Calculated properties

DFT (LDA) predicts that Bi substituting for Se (site 2 of 2) in Sn2S3Se (P3m1) (25% Bi) (remark: doubtful) has a M_tot per cell of 0.139 Bohr magnetons and a maximum local spin moment of 0.032 Bohr magnetons.